DFT results

Compound, Space group, Functional, avg. spin mag. moment per Cu (own + induced) [Bohr magnetons]
La2CuTi3O10, I-4m2, r²SCAN+U, 1